Formula	Method	new Zr–N bond length in the first product [Å]	Mayer bond order of the first product's new zirconium–nitrogen bond	q_Hirshfeld(Zr) in product 1 [e]	d(H–Cl) of the new bond in the second product [Å]	H–Cl Mayer bond order in the second product (new bond)
the gas-phase protolysis ZrCl4 + HN(CH3)2 → Zr(N(CH3)2)Cl3 + HCl	ωB97X-D3(BJ)	1.97	1.11	0.63	1.28	0.99